Relaxed structures from a DFT study of Ar at the Σ3 (111)[1-10] symmetric tilt grain boundary in fcc Cu

They can include metastable forms and reference structures, such as a clean host or a free molecule. Learned potentials proposed many of the starting structures, and made any amorphous part.

A periodic cell (1 Ar and 143 Cu atoms), relaxed in r2SCAN with the first 12 atoms held:
144
Lattice="7.5851 -4.3793 0 7.5851 4.3793 0 0 0 24.7719" pbc="T T T"
Cu 5.057 -2.19 0
Cu 7.585 -2.19 0
Cu 10.113 -2.19 0
Cu 1.264 0 0
Cu 3.793 0 0
Cu 6.321 0 0
Cu 8.849 0 0
Cu 11.378 0 0
Cu 13.906 0 0
Cu 5.057 2.19 0
Cu 7.585 2.19 0
Cu 10.113 2.19 0
Cu 6.315 -2.916 2.057
Cu 8.844 -2.916 2.056
Cu 2.523 -0.727 2.056
Cu 5.051 -0.727 2.058
Cu 7.58 -0.727 2.059
Cu 10.109 -0.727 2.058
Cu 12.637 -0.726 2.059
Cu 3.788 1.464 2.057
Cu 6.316 1.462 2.058
Cu 8.844 1.462 2.057
Cu 11.372 1.463 2.058
Cu 7.58 3.652 2.056
Cu 7.575 -3.643 4.107
Cu 3.781 -1.453 4.108
Cu 6.31 -1.454 4.112
Cu 8.841 -1.456 4.109
Cu 11.37 -1.454 4.112
Cu 2.521 0.736 4.108
Cu 5.049 0.737 4.112
Cu 7.577 0.734 4.112
Cu 10.104 0.734 4.112
Cu 12.631 0.737 4.112
Cu 6.314 2.926 4.109
Cu 8.84 2.924 4.108
Cu 5.034 -2.176 6.161
Cu 7.57 -2.182 6.162
Cu 10.104 -2.181 6.164
Cu 1.252 0.007 6.157
Cu 3.781 0.009 6.162
Cu 6.309 0.007 6.171
Cu 8.837 -0.004 6.163
Cu 11.366 0.008 6.171
Cu 13.892 0.01 6.162
Cu 5.055 2.203 6.163
Cu 7.574 2.195 6.164
Cu 10.1 2.195 6.162
Cu 6.274 -2.891 8.192
Cu 8.832 -2.904 8.206
Cu 2.515 -0.722 8.207
Cu 5.035 -0.714 8.234
Cu 7.566 -0.727 8.235
Cu 10.1 -0.727 8.235
Cu 12.63 -0.714 8.235
Cu 8.833 1.436 8.194
Cu 3.805 1.487 8.194
Cu 6.313 1.471 8.235
Cu 11.354 1.472 8.234
Cu 7.564 3.658 8.206
Cu 7.498 -3.598 10.181
Cu 2.573 0.78 10.182
Cu 8.829 2.858 10.182
Cu 8.829 -1.467 10.309
Cu 3.757 -1.438 10.307
Cu 6.284 -1.44 10.293
Cu 11.374 -1.441 10.295
Cu 7.568 0.725 10.295
Cu 10.092 0.725 10.294
Cu 5.051 0.752 10.294
Cu 12.607 0.753 10.293
Cu 6.318 2.942 10.309
Cu 5.017 -2.166 12.386
Cu 7.486 -2.084 12.385
Cu 10.165 -2.083 12.387
Ar 1.245 0.014 12.384
Cu 3.887 0.032 12.389
Cu 6.298 0.014 12.387
Cu 8.826 -0.005 12.387
Cu 11.355 0.015 12.387
Cu 13.767 0.035 12.385
Cu 7.52 2.094 12.387
Cu 10.134 2.093 12.388
Cu 5.051 2.214 12.387
Cu 8.828 -1.466 14.464
Cu 3.756 -1.438 14.465
Cu 6.285 -1.441 14.48
Cu 11.374 -1.441 14.478
Cu 7.568 0.725 14.478
Cu 10.093 0.725 14.48
Cu 5.052 0.752 14.48
Cu 12.609 0.753 14.48
Cu 6.317 2.942 14.464
Cu 7.501 -3.6 14.592
Cu 2.573 0.778 14.591
Cu 8.831 2.858 14.59
Cu 5.035 -0.715 16.538
Cu 7.566 -0.728 16.539
Cu 10.1 -0.728 16.538
Cu 12.631 -0.713 16.539
Cu 6.313 1.471 16.538
Cu 11.355 1.472 16.538
Cu 6.275 -2.892 16.582
Cu 8.833 -2.905 16.567
Cu 2.516 -0.722 16.566
Cu 8.834 1.436 16.579
Cu 3.806 1.486 16.579
Cu 7.565 3.657 16.567
Cu 5.033 -2.176 18.611
Cu 7.57 -2.182 18.611
Cu 10.104 -2.181 18.609
Cu 1.253 0.007 18.616
Cu 3.782 0.01 18.609
Cu 6.308 0.007 18.601
Cu 8.836 -0.005 18.61
Cu 11.365 0.008 18.601
Cu 13.893 0.01 18.611
Cu 5.055 2.204 18.61
Cu 7.574 2.194 18.609
Cu 10.1 2.195 18.609
Cu 7.575 -3.643 20.665
Cu 3.78 -1.452 20.664
Cu 6.309 -1.454 20.66
Cu 8.84 -1.456 20.664
Cu 11.37 -1.453 20.66
Cu 2.52 0.736 20.665
Cu 5.049 0.738 20.66
Cu 7.576 0.734 20.66
Cu 10.103 0.733 20.66
Cu 12.631 0.737 20.66
Cu 6.314 2.926 20.664
Cu 8.84 2.924 20.665
Cu 6.314 -2.916 22.714
Cu 8.843 -2.917 22.715
Cu 2.522 -0.726 22.716
Cu 5.051 -0.726 22.714
Cu 7.579 -0.726 22.713
Cu 10.108 -0.727 22.714
Cu 12.636 -0.726 22.713
Cu 3.788 1.464 22.716
Cu 6.316 1.463 22.714
Cu 8.843 1.462 22.716
Cu 11.371 1.463 22.714
Cu 7.58 3.653 22.715

A periodic cell (1 Ar and 143 Cu atoms), relaxed in r2SCAN with the first 12 atoms held:
144
Lattice="7.5851 -4.3793 0 7.5851 4.3793 0 0 0 24.7719" pbc="T T T"
Cu 5.057 -2.19 0
Cu 7.585 -2.19 0
Cu 10.113 -2.19 0
Cu 1.264 0 0
Cu 3.793 0 0
Cu 6.321 0 0
Cu 8.849 0 0
Cu 11.378 0 0
Cu 13.906 0 0
Cu 5.057 2.19 0
Cu 7.585 2.19 0
Cu 10.113 2.19 0
Cu 6.315 -2.916 2.059
Cu 8.844 -2.916 2.057
Cu 2.524 -0.729 2.057
Cu 5.05 -0.726 2.056
Cu 7.579 -0.727 2.059
Cu 10.109 -0.73 2.057
Cu 12.639 -0.727 2.06
Cu 3.79 1.463 2.057
Cu 6.318 1.463 2.059
Cu 8.846 1.461 2.06
Cu 11.373 1.461 2.059
Cu 7.583 3.653 2.057
Cu 7.575 -3.642 4.11
Cu 3.783 -1.457 4.11
Cu 8.838 -1.455 4.11
Cu 11.371 -1.454 4.111
Cu 6.302 -1.449 4.107
Cu 2.52 0.735 4.106
Cu 5.049 0.736 4.11
Cu 7.576 0.734 4.116
Cu 10.105 0.723 4.109
Cu 12.633 0.735 4.116
Cu 6.322 2.93 4.109
Cu 8.841 2.922 4.111
Cu 7.54 -2.164 6.14
Cu 5.072 2.214 6.141
Cu 10.1 2.164 6.141
Cu 5.036 -2.181 6.18
Cu 10.098 -2.177 6.154
Cu 1.245 0.006 6.154
Cu 3.781 0.006 6.155
Cu 6.303 0.013 6.18
Cu 8.832 0.002 6.18
Cu 11.367 0.001 6.181
Cu 13.896 0.014 6.18
Cu 7.578 2.198 6.181
Cu 8.766 -2.872 8.131
Cu 2.511 -0.792 8.133
Cu 3.838 1.506 8.133
Cu 6.29 -2.901 8.241
Cu 7.554 -0.713 8.241
Cu 12.638 -0.714 8.243
Cu 6.316 1.477 8.242
Cu 8.833 1.455 8.243
Cu 11.36 1.454 8.242
Cu 5.028 -0.714 8.252
Cu 10.096 -0.734 8.253
Cu 7.58 3.666 8.252
Cu 7.45 -3.634 10.327
Cu 3.828 -1.549 10.33
Cu 6.298 -1.447 10.331
Cu 8.768 -1.351 10.327
Cu 11.418 -1.351 10.328
Ar 2.508 0.741 10.345
Cu 5.152 0.743 10.33
Cu 7.565 0.74 10.328
Cu 10.094 0.738 10.331
Cu 12.622 0.742 10.328
Cu 8.775 2.829 10.328
Cu 6.304 2.932 10.33
Cu 5.043 -2.186 12.421
Cu 7.569 -2.181 12.419
Cu 6.31 0.01 12.421
Cu 8.822 0.024 12.419
Cu 11.359 0.025 12.419
Cu 13.871 0.011 12.419
Cu 5.026 2.197 12.417
Cu 7.554 2.193 12.419
Cu 10.091 2.212 12.417
Cu 10.091 -2.099 12.532
Cu 1.174 -0.027 12.532
Cu 3.84 -0.028 12.533
Cu 7.552 -3.624 14.514
Cu 3.77 -1.471 14.513
Cu 6.293 -1.444 14.492
Cu 8.811 -1.444 14.515
Cu 11.381 -1.445 14.513
Cu 2.511 0.74 14.503
Cu 7.567 0.739 14.488
Cu 10.096 0.726 14.491
Cu 12.625 0.74 14.488
Cu 5.055 0.754 14.513
Cu 6.315 2.936 14.491
Cu 8.838 2.908 14.513
Cu 6.304 -2.908 16.555
Cu 8.838 -2.913 16.559
Cu 2.516 -0.724 16.559
Cu 5.04 -0.721 16.553
Cu 7.566 -0.722 16.555
Cu 10.101 -0.727 16.554
Cu 12.635 -0.72 16.554
Cu 3.781 1.467 16.559
Cu 6.312 1.47 16.553
Cu 8.837 1.461 16.554
Cu 11.364 1.462 16.553
Cu 7.577 3.658 16.554
Cu 5.044 -2.182 18.607
Cu 7.573 -2.183 18.609
Cu 10.103 -2.184 18.612
Cu 1.254 0.006 18.612
Cu 3.781 0.006 18.611
Cu 6.308 0.007 18.607
Cu 8.838 0.005 18.607
Cu 11.365 0.005 18.607
Cu 13.896 0.006 18.607
Cu 5.047 2.197 18.608
Cu 7.574 2.197 18.607
Cu 10.102 2.194 18.608
Cu 7.576 -3.644 20.662
Cu 3.783 -1.455 20.663
Cu 6.311 -1.454 20.663
Cu 8.84 -1.455 20.662
Cu 11.369 -1.454 20.662
Cu 2.519 0.735 20.665
Cu 5.048 0.736 20.663
Cu 7.576 0.736 20.659
Cu 10.104 0.734 20.664
Cu 12.632 0.734 20.659
Cu 6.312 2.926 20.663
Cu 8.84 2.924 20.662
Cu 6.315 -2.917 22.713
Cu 8.843 -2.916 22.714
Cu 2.523 -0.727 22.715
Cu 5.051 -0.727 22.715
Cu 7.58 -0.726 22.714
Cu 10.108 -0.727 22.714
Cu 12.636 -0.726 22.714
Cu 3.788 1.463 22.716
Cu 6.317 1.463 22.715
Cu 8.843 1.463 22.714
Cu 11.373 1.462 22.715
Cu 7.58 3.652 22.714

A periodic cell (1 Ar and 144 Cu atoms), relaxed in r2SCAN with the first 12 atoms held:
145
Lattice="7.5851 -4.3793 0 7.5851 4.3793 0 0 0 24.7719" pbc="T T T"
Cu 5.057 -2.19 0
Cu 7.585 -2.19 0
Cu 10.113 -2.19 0
Cu 1.264 0 0
Cu 3.793 0 0
Cu 6.321 0 0
Cu 8.849 0 0
Cu 11.378 0 0
Cu 13.906 0 0
Cu 5.057 2.19 0
Cu 7.585 2.19 0
Cu 10.113 2.19 0
Cu 6.312 -2.915 2.045
Cu 8.839 -2.91 2.045
Cu 2.525 -0.722 2.036
Cu 5.051 -0.724 2.037
Cu 7.576 -0.722 2.042
Cu 10.103 -0.723 2.045
Cu 12.636 -0.726 2.04
Cu 3.785 1.468 2.036
Cu 6.318 1.467 2.04
Cu 8.846 1.466 2.044
Cu 11.37 1.462 2.045
Cu 7.581 3.66 2.042
Cu 7.568 -3.633 4.093
Cu 3.783 -1.454 4.07
Cu 6.3 -1.447 4.073
Cu 8.822 -1.44 4.085
Cu 11.361 -1.447 4.072
Cu 2.514 0.749 4.069
Cu 5.045 0.745 4.064
Cu 7.577 0.745 4.081
Cu 10.098 0.736 4.096
Cu 12.628 0.724 4.084
Cu 6.319 2.936 4.074
Cu 8.855 2.942 4.068
Cu 5.032 -2.214 6.095
Cu 10.08 -2.161 6.1
Cu 7.527 -2.145 6.126
Cu 1.255 0.036 6.121
Cu 3.77 0.019 6.086
Cu 6.296 0.026 6.105
Cu 11.354 -0.007 6.142
Cu 5.038 2.217 6.086
Cu 7.625 2.242 6.083
Cu 10.113 2.194 6.125
Cu 8.809 0.021 6.157
Cu 13.901 0.008 6.154
Cu 6.413 1.604 8.015
Cu 8.745 -2.813 8.101
Cu 4.992 -0.817 8.062
Cu 2.522 -0.747 8.134
Cu 3.759 1.489 8.116
Cu 6.277 -2.91 8.215
Cu 10.038 -0.714 8.183
Cu 12.646 -0.721 8.194
Cu 11.35 1.416 8.188
Cu 8.852 1.489 8.211
Cu 7.613 3.72 8.225
Cu 7.493 -0.659 8.25
Cu 5.39 0.661 9.769
Cu 2.224 0.728 9.971
Cu 11.325 -1.303 10.142
Cu 3.762 -1.52 10.217
Cu 7.494 -3.623 10.309
Cu 6.293 -1.478 10.326
Cu 8.813 -1.439 10.323
Cu 10.082 0.74 10.285
Cu 12.618 0.741 10.311
Cu 7.645 0.764 10.343
Cu 6.304 2.939 10.308
Cu 8.827 2.929 10.302
Ar 3.982 0.981 11.453
Cu 10.046 2.091 12.337
Cu 5.019 -2.224 12.406
Cu 7.514 -2.155 12.411
Cu 1.222 0.038 12.395
Cu 8.781 0.03 12.417
Cu 11.338 -0.01 12.381
Cu 13.93 0.082 12.39
Cu 7.598 2.228 12.412
Cu 6.333 0.012 12.468
Cu 9.908 -2.039 12.612
Cu 5.233 2.451 12.724
Cu 3.597 -0.419 13.075
Cu 7.576 -3.615 14.501
Cu 6.258 -1.445 14.498
Cu 12.652 0.637 14.488
Cu 10.091 0.676 14.494
Cu 7.571 0.771 14.508
Cu 8.942 2.958 14.467
Cu 11.343 -1.46 14.589
Cu 8.748 -1.413 14.59
Cu 5.065 0.756 14.621
Cu 6.435 2.949 14.631
Cu 2.444 0.824 14.666
Cu 3.835 -1.696 14.827
Cu 8.859 1.47 16.546
Cu 6.29 -2.918 16.552
Cu 8.803 -2.895 16.646
Cu 10.085 -0.754 16.613
Cu 12.653 -0.76 16.612
Cu 2.528 -0.729 16.647
Cu 7.546 -0.708 16.591
Cu 3.787 1.457 16.645
Cu 6.34 1.469 16.631
Cu 7.627 3.674 16.596
Cu 5.062 -0.726 16.663
Cu 11.369 1.344 16.699
Cu 7.557 -2.179 18.646
Cu 8.838 0.005 18.631
Cu 13.905 0.004 18.63
Cu 7.596 2.199 18.641
Cu 5.051 -2.203 18.664
Cu 10.101 -2.197 18.667
Cu 1.259 0.006 18.665
Cu 3.787 -0.005 18.679
Cu 6.319 0.006 18.667
Cu 11.372 -0.041 18.685
Cu 5.059 2.18 18.666
Cu 10.103 2.177 18.659
Cu 7.576 -3.644 20.688
Cu 3.785 -1.467 20.699
Cu 6.311 -1.458 20.698
Cu 8.839 -1.457 20.685
Cu 11.372 -1.472 20.708
Cu 2.521 0.728 20.704
Cu 5.053 0.727 20.705
Cu 7.583 0.735 20.689
Cu 10.104 0.723 20.694
Cu 12.639 0.723 20.695
Cu 6.319 2.923 20.685
Cu 8.846 2.92 20.695
Cu 6.317 -2.92 22.731
Cu 8.843 -2.918 22.73
Cu 2.524 -0.731 22.734
Cu 5.053 -0.732 22.735
Cu 7.581 -0.728 22.727
Cu 10.108 -0.731 22.731
Cu 12.64 -0.731 22.731
Cu 3.789 1.457 22.737
Cu 6.319 1.462 22.73
Cu 8.846 1.461 22.73
Cu 11.374 1.456 22.73
Cu 7.582 3.651 22.727

A slab (1 Ar and 144 Cu atoms), relaxed in r2SCAN with the first 12 atoms held:
145
Lattice="7.5851 -4.3793 0 7.5851 4.3793 0 0 0 35.64" pbc="T T F"
Cu 5.057 -2.19 18.85
Cu 7.586 -2.19 18.85
Cu 10.114 -2.19 18.85
Cu 1.265 0 18.85
Cu 3.793 0 18.85
Cu 6.322 0 18.85
Cu 8.85 0 18.85
Cu 11.378 0 18.85
Cu 13.907 0 18.85
Cu 5.057 2.189 18.85
Cu 7.586 2.189 18.85
Cu 10.114 2.189 18.85
Cu 5.057 -2.189 6.48
Cu 7.585 -2.189 6.48
Cu 10.114 -2.189 6.48
Cu 1.264 0 6.48
Cu 3.793 0 6.48
Cu 6.321 0 6.48
Cu 8.849 0 6.48
Cu 11.378 0 6.48
Cu 13.906 0 6.48
Cu 5.057 2.19 6.48
Cu 7.585 2.19 6.48
Cu 10.114 2.19 6.48
Cu 7.584 -3.648 8.522
Cu 3.791 -1.459 8.522
Cu 6.32 -1.459 8.522
Cu 8.848 -1.459 8.522
Cu 11.376 -1.459 8.522
Cu 2.527 0.731 8.522
Cu 5.055 0.731 8.522
Cu 7.584 0.731 8.522
Cu 10.112 0.731 8.522
Cu 12.64 0.731 8.522
Cu 6.32 2.921 8.522
Cu 8.848 2.921 8.522
Cu 6.323 -2.92 10.582
Cu 8.851 -2.92 10.582
Cu 2.53 -0.73 10.582
Cu 5.059 -0.731 10.582
Cu 7.587 -0.731 10.582
Cu 10.115 -0.731 10.582
Cu 12.644 -0.73 10.582
Cu 3.794 1.459 10.582
Cu 6.323 1.459 10.582
Cu 8.851 1.459 10.582
Cu 11.379 1.459 10.582
Cu 7.587 3.649 10.582
Cu 5.057 -2.189 12.647
Cu 7.586 -2.19 12.647
Cu 10.114 -2.19 12.647
Cu 1.265 0 12.647
Cu 3.793 0 12.647
Cu 6.321 0 12.647
Cu 8.85 0 12.647
Cu 11.378 0 12.647
Cu 13.906 0 12.647
Cu 5.057 2.19 12.647
Cu 7.585 2.19 12.647
Cu 10.114 2.19 12.647
Cu 7.584 -3.648 14.714
Cu 3.791 -1.459 14.714
Cu 6.32 -1.459 14.714
Cu 8.848 -1.459 14.714
Cu 11.377 -1.459 14.714
Cu 2.527 0.731 14.714
Cu 5.056 0.731 14.714
Cu 7.584 0.731 14.714
Cu 10.112 0.731 14.714
Cu 12.641 0.731 14.714
Cu 6.32 2.921 14.714
Cu 8.848 2.921 14.714
Cu 6.319 -2.918 16.779
Cu 8.847 -2.918 16.779
Cu 2.526 -0.729 16.779
Cu 5.055 -0.729 16.779
Cu 7.583 -0.729 16.779
Cu 10.111 -0.729 16.779
Cu 12.64 -0.729 16.779
Cu 3.791 1.461 16.779
Cu 6.319 1.461 16.779
Cu 8.847 1.461 16.779
Cu 11.376 1.461 16.779
Cu 7.583 3.651 16.779
Cu 6.322 -2.92 20.921
Cu 8.851 -2.92 20.921
Cu 2.53 -0.731 20.921
Cu 5.058 -0.731 20.92
Cu 7.587 -0.731 20.921
Cu 10.115 -0.731 20.92
Cu 12.644 -0.731 20.92
Cu 3.794 1.459 20.921
Cu 6.323 1.459 20.921
Cu 8.851 1.459 20.921
Cu 11.379 1.459 20.921
Cu 7.587 3.649 20.921
Cu 7.587 -3.65 22.986
Cu 3.795 -1.461 22.986
Cu 6.323 -1.461 22.986
Cu 8.852 -1.461 22.986
Cu 11.38 -1.461 22.986
Cu 2.531 0.729 22.986
Cu 5.059 0.729 22.986
Cu 7.588 0.729 22.986
Cu 10.116 0.729 22.986
Cu 12.644 0.729 22.986
Cu 6.323 2.918 22.986
Cu 8.852 2.918 22.986
Cu 5.059 -2.191 25.052
Cu 7.587 -2.191 25.052
Cu 10.116 -2.19 25.052
Cu 1.266 -0.001 25.052
Cu 3.795 -0.001 25.052
Cu 6.323 -0.001 25.052
Cu 8.852 -0.001 25.052
Cu 11.38 -0.001 25.052
Cu 13.908 -0.001 25.052
Cu 5.059 2.189 25.052
Cu 7.588 2.189 25.052
Cu 10.116 2.189 25.052
Cu 6.321 -2.919 27.111
Cu 8.849 -2.92 27.111
Cu 2.528 -0.73 27.111
Cu 5.057 -0.729 27.111
Cu 7.585 -0.73 27.111
Cu 10.114 -0.73 27.112
Cu 12.642 -0.73 27.111
Cu 3.793 1.46 27.111
Cu 6.321 1.46 27.111
Cu 8.849 1.46 27.112
Cu 11.378 1.46 27.112
Cu 7.585 3.65 27.111
Cu 7.588 -3.651 29.154
Cu 3.795 -1.46 29.153
Cu 6.323 -1.461 29.154
Cu 8.851 -1.462 29.153
Cu 11.381 -1.462 29.153
Cu 2.531 0.729 29.154
Cu 5.059 0.729 29.154
Cu 7.587 0.729 29.153
Cu 10.116 0.729 29.155
Cu 12.645 0.729 29.153
Cu 6.324 2.918 29.154
Cu 8.852 2.919 29.153
Ar 10.091 0.764 32.765

A slab (1 Ar and 144 Cu atoms), relaxed in r2SCAN with the first 12 atoms held:
145
Lattice="7.5851 -4.3793 0 7.5851 4.3793 0 0 0 35.64" pbc="T T F"
Cu 5.057 -2.19 18.85
Cu 7.586 -2.19 18.85
Cu 10.114 -2.19 18.85
Cu 1.265 0 18.85
Cu 3.793 0 18.85
Cu 6.322 0 18.85
Cu 8.85 0 18.85
Cu 11.378 0 18.85
Cu 13.907 0 18.85
Cu 5.057 2.189 18.85
Cu 7.586 2.189 18.85
Cu 10.114 2.189 18.85
Cu 5.056 -2.189 6.48
Cu 7.585 -2.189 6.48
Cu 10.113 -2.189 6.48
Cu 1.264 0.001 6.48
Cu 3.792 0.001 6.48
Cu 6.32 0.001 6.48
Cu 8.849 0.001 6.48
Cu 11.377 0.001 6.48
Cu 13.905 0.001 6.48
Cu 5.056 2.191 6.48
Cu 7.584 2.191 6.48
Cu 10.113 2.191 6.48
Cu 7.583 -3.648 8.522
Cu 3.791 -1.458 8.522
Cu 6.319 -1.458 8.522
Cu 8.847 -1.458 8.522
Cu 11.376 -1.458 8.522
Cu 2.526 0.732 8.522
Cu 5.055 0.732 8.522
Cu 7.583 0.731 8.522
Cu 10.111 0.732 8.522
Cu 12.64 0.732 8.522
Cu 6.319 2.921 8.522
Cu 8.847 2.921 8.522
Cu 6.322 -2.92 10.582
Cu 8.85 -2.92 10.582
Cu 2.529 -0.73 10.582
Cu 5.058 -0.73 10.582
Cu 7.586 -0.73 10.582
Cu 10.115 -0.73 10.582
Cu 12.643 -0.73 10.582
Cu 3.794 1.46 10.582
Cu 6.322 1.46 10.582
Cu 8.85 1.46 10.582
Cu 11.379 1.46 10.582
Cu 7.586 3.649 10.582
Cu 5.056 -2.189 12.647
Cu 7.585 -2.189 12.647
Cu 10.113 -2.189 12.647
Cu 1.264 0.001 12.647
Cu 3.792 0 12.647
Cu 6.321 0 12.647
Cu 8.849 0 12.647
Cu 11.377 0 12.647
Cu 13.906 0.001 12.647
Cu 5.056 2.19 12.647
Cu 7.585 2.19 12.647
Cu 10.113 2.19 12.647
Cu 7.583 -3.648 14.714
Cu 3.791 -1.459 14.714
Cu 6.319 -1.459 14.714
Cu 8.848 -1.459 14.714
Cu 11.376 -1.459 14.714
Cu 2.527 0.731 14.714
Cu 5.055 0.731 14.714
Cu 7.583 0.731 14.714
Cu 10.112 0.731 14.714
Cu 12.64 0.731 14.714
Cu 6.319 2.921 14.714
Cu 8.848 2.921 14.714
Cu 6.319 -2.918 16.779
Cu 8.847 -2.918 16.779
Cu 2.526 -0.728 16.779
Cu 5.055 -0.728 16.779
Cu 7.583 -0.728 16.779
Cu 10.111 -0.728 16.779
Cu 12.64 -0.728 16.779
Cu 3.79 1.461 16.779
Cu 6.319 1.461 16.779
Cu 8.847 1.461 16.779
Cu 11.375 1.461 16.779
Cu 7.583 3.651 16.779
Cu 6.322 -2.92 20.92
Cu 8.851 -2.92 20.92
Cu 2.53 -0.731 20.92
Cu 5.058 -0.731 20.92
Cu 7.587 -0.731 20.92
Cu 10.115 -0.731 20.92
Cu 12.644 -0.731 20.92
Cu 3.794 1.459 20.92
Cu 6.323 1.459 20.921
Cu 8.851 1.459 20.921
Cu 11.379 1.459 20.921
Cu 7.587 3.649 20.92
Cu 7.587 -3.651 22.986
Cu 3.795 -1.461 22.986
Cu 6.323 -1.461 22.986
Cu 8.852 -1.461 22.986
Cu 11.38 -1.461 22.986
Cu 2.531 0.729 22.986
Cu 5.059 0.729 22.986
Cu 7.587 0.729 22.986
Cu 10.116 0.729 22.986
Cu 12.644 0.729 22.986
Cu 6.323 2.918 22.986
Cu 8.852 2.919 22.986
Cu 5.059 -2.191 25.052
Cu 7.587 -2.191 25.052
Cu 10.116 -2.191 25.052
Cu 1.266 -0.001 25.052
Cu 3.795 -0.001 25.052
Cu 6.323 -0.001 25.052
Cu 8.851 -0.001 25.052
Cu 11.38 -0.001 25.052
Cu 13.908 -0.001 25.052
Cu 5.059 2.188 25.052
Cu 7.587 2.189 25.052
Cu 10.116 2.189 25.052
Cu 6.32 -2.919 27.111
Cu 8.849 -2.919 27.112
Cu 2.528 -0.73 27.112
Cu 5.056 -0.73 27.111
Cu 7.585 -0.73 27.111
Cu 10.114 -0.73 27.111
Cu 12.642 -0.73 27.111
Cu 3.793 1.46 27.112
Cu 6.321 1.46 27.111
Cu 8.849 1.46 27.111
Cu 11.378 1.46 27.111
Cu 7.585 3.649 27.111
Cu 7.586 -3.651 29.153
Cu 3.795 -1.462 29.154
Cu 6.323 -1.461 29.153
Cu 8.851 -1.46 29.153
Cu 11.381 -1.461 29.153
Cu 2.531 0.728 29.154
Cu 5.06 0.728 29.153
Cu 7.588 0.729 29.154
Cu 10.116 0.729 29.154
Cu 12.644 0.728 29.154
Cu 6.324 2.918 29.154
Cu 8.851 2.917 29.153
Ar 9.394 -3.204 32.788

A slab (1 Ar and 144 Cu atoms), relaxed in r2SCAN with the first 12 atoms held:
145
Lattice="7.5851 -4.3793 0 7.5851 4.3793 0 0 0 35.64" pbc="T T F"
Cu 5.057 -2.19 18.85
Cu 7.586 -2.19 18.85
Cu 10.114 -2.19 18.85
Cu 1.265 0 18.85
Cu 3.793 0 18.85
Cu 6.322 0 18.85
Cu 8.85 0 18.85
Cu 11.378 0 18.85
Cu 13.907 0 18.85
Cu 5.057 2.189 18.85
Cu 7.586 2.189 18.85
Cu 10.114 2.189 18.85
Cu 5.056 -2.189 6.48
Cu 7.585 -2.189 6.48
Cu 10.113 -2.189 6.48
Cu 1.264 0.001 6.48
Cu 3.792 0.001 6.48
Cu 6.32 0.001 6.48
Cu 8.849 0.001 6.48
Cu 11.377 0.001 6.48
Cu 13.905 0.001 6.48
Cu 5.056 2.19 6.48
Cu 7.585 2.19 6.48
Cu 10.113 2.19 6.48
Cu 7.583 -3.648 8.522
Cu 3.791 -1.458 8.522
Cu 6.319 -1.458 8.522
Cu 8.847 -1.458 8.522
Cu 11.376 -1.458 8.522
Cu 2.526 0.731 8.522
Cu 5.055 0.731 8.522
Cu 7.583 0.731 8.522
Cu 10.111 0.731 8.522
Cu 12.64 0.731 8.522
Cu 6.319 2.921 8.522
Cu 8.847 2.921 8.522
Cu 6.322 -2.92 10.582
Cu 8.851 -2.92 10.582
Cu 2.53 -0.73 10.582
Cu 5.058 -0.73 10.582
Cu 7.586 -0.73 10.582
Cu 10.115 -0.73 10.582
Cu 12.643 -0.73 10.582
Cu 3.794 1.459 10.582
Cu 6.322 1.459 10.582
Cu 8.851 1.459 10.582
Cu 11.379 1.459 10.582
Cu 7.586 3.649 10.582
Cu 5.057 -2.189 12.647
Cu 7.585 -2.189 12.647
Cu 10.113 -2.189 12.647
Cu 1.264 0 12.647
Cu 3.793 0 12.647
Cu 6.321 0 12.647
Cu 8.849 0 12.647
Cu 11.378 0 12.647
Cu 13.906 0 12.647
Cu 5.057 2.19 12.647
Cu 7.585 2.19 12.647
Cu 10.113 2.19 12.647
Cu 7.584 -3.648 14.714
Cu 3.791 -1.459 14.714
Cu 6.319 -1.459 14.714
Cu 8.848 -1.459 14.714
Cu 11.376 -1.459 14.714
Cu 2.527 0.731 14.714
Cu 5.055 0.731 14.714
Cu 7.584 0.731 14.714
Cu 10.112 0.731 14.714
Cu 12.64 0.731 14.714
Cu 6.319 2.921 14.714
Cu 8.848 2.921 14.714
Cu 6.319 -2.918 16.779
Cu 8.847 -2.918 16.779
Cu 2.526 -0.729 16.779
Cu 5.055 -0.728 16.779
Cu 7.583 -0.728 16.779
Cu 10.111 -0.729 16.779
Cu 12.64 -0.728 16.779
Cu 3.79 1.461 16.779
Cu 6.319 1.461 16.779
Cu 8.847 1.461 16.779
Cu 11.376 1.461 16.779
Cu 7.583 3.651 16.779
Cu 6.322 -2.92 20.921
Cu 8.851 -2.92 20.921
Cu 2.53 -0.731 20.921
Cu 5.058 -0.731 20.921
Cu 7.587 -0.731 20.921
Cu 10.115 -0.731 20.921
Cu 12.643 -0.731 20.921
Cu 3.794 1.459 20.921
Cu 6.323 1.459 20.921
Cu 8.851 1.459 20.921
Cu 11.379 1.459 20.921
Cu 7.587 3.649 20.921
Cu 7.587 -3.65 22.986
Cu 3.795 -1.461 22.986
Cu 6.323 -1.461 22.986
Cu 8.851 -1.461 22.986
Cu 11.38 -1.461 22.986
Cu 2.531 0.729 22.986
Cu 5.059 0.729 22.986
Cu 7.587 0.729 22.986
Cu 10.116 0.729 22.986
Cu 12.644 0.729 22.986
Cu 6.323 2.918 22.986
Cu 8.851 2.918 22.986
Cu 5.059 -2.191 25.052
Cu 7.587 -2.191 25.052
Cu 10.115 -2.191 25.052
Cu 1.266 -0.001 25.052
Cu 3.795 -0.001 25.052
Cu 6.323 -0.001 25.052
Cu 8.851 -0.001 25.052
Cu 11.38 -0.001 25.052
Cu 13.908 -0.001 25.052
Cu 5.059 2.188 25.052
Cu 7.587 2.188 25.052
Cu 10.115 2.188 25.052
Cu 6.321 -2.92 27.111
Cu 8.849 -2.92 27.111
Cu 2.528 -0.73 27.111
Cu 5.057 -0.73 27.112
Cu 7.585 -0.73 27.112
Cu 10.113 -0.73 27.112
Cu 12.642 -0.73 27.111
Cu 3.792 1.46 27.111
Cu 6.321 1.46 27.112
Cu 8.849 1.46 27.112
Cu 11.378 1.46 27.111
Cu 7.585 3.65 27.111
Cu 7.587 -3.651 29.154
Cu 3.795 -1.461 29.154
Cu 6.323 -1.462 29.153
Cu 8.852 -1.462 29.153
Cu 11.38 -1.461 29.154
Cu 2.531 0.729 29.154
Cu 5.058 0.728 29.153
Cu 7.588 0.729 29.155
Cu 10.117 0.728 29.153
Cu 12.644 0.729 29.154
Cu 6.323 2.919 29.153
Cu 8.852 2.919 29.154
Ar 7.467 0.656 32.77
